DFT results

r²SCAN run on Sc5Ta2B12 (No. 10) finished: formation energy from the elements = -0.89 eV atom⁻¹
r2SCAN+rVV10 run on V3SbO10 (No. 7) finished: bulk modulus B = 60 GPa
r²SCAN run on Sr2Bi2CuTi3O12(201) surface (No. 5) (remark: may be polar) finished: γ_surf = 0.97 J/m2
phonons at Γ and the response to a field (r2SCAN) run on copper diphosphide (No. 14), temperature: 600, bands: hse06, carriers: holes, doping: 19 finished: static relative permittivity supplied to AMSET = 14.9, effective polar optical phonon energy = 23 meV
vdW-DF-cx run on Re4PS8Br2 (No. 2) finished: formation energy from the elements = -0.55 eV atom⁻¹
r²SCAN run on CuCo4InSe8 (F-43m) finished: mass density = 6.52 g cm⁻³, energy relative to the most stable decomposition products = 29 meV/atom, cohesive energy per atom = 3.63 eV atom⁻¹
r²SCAN run on Mg3Sc4O8 (No. 166) (remark: the magnetic order is undecided) finished: magnetic moment per atom = 0.00 Bohr magnetons per atom
GGA-PBEsol run on Ti2B2C(11-28) surface (No. 194) finished: work function Φ = 4.19 eV
r²SCAN run on OsGaAl2 (No. 136) finished: bulk modulus B = 135 GPa
r²SCAN run on V3B4 (P-4m2) finished: lowest principal value of ρ_e-ph at room temperature from the r2SCAN functional = 9.31 uOhm cm, ratio of the largest to the smallest principal resistivity calculated with r2SCAN = 1.12, ρ_ph(77 K) from Ziman's formula with r2SCAN = 0.33 uOhm cm, relative temperature coefficient of the electron-phonon resistivity, d(ln ρ)/dT, at room temperature = 0.504 % per K, r2SCAN Drude scattering time τ at room temperature = 26.3 fs, intraband plasma energy at the r2SCAN level = 4.30 eV
r²SCAN run on BaRu2Si2(111) surface (No. 70) finished: γ_surf = 1.19 J/m2
HSE run on hafnium carbodiimide (No. 60) finished: a-axis lattice thermal conductivity at room temperature (BTE, HSE06) = 2.95 W/m·K, phononic thermal conductivity κ_ph parallel to the crystallographic b axis at room temperature from the BTE at the HSE06 level = 1.80 W/m·K, HSE06 lattice thermal conductivity κ_lat in the c direction at room temperature from the phonon Boltzmann equation = 1.94 W/m·K, phonon mean-free-path at a normalised accumulated thermal conductivity of 0.5 at room temperature (Peierls–Boltzmann equation, HSE06) = 18.7 nm, mean phonon thermal conductivity κ_ph at room temperature for isotopically pure material (Boltzmann transport, HSE06) = 2.24 W/m·K, four-phonon scattering fraction for heat-carrying phonons at room temperature (BTE, HSE06) = 30.0 %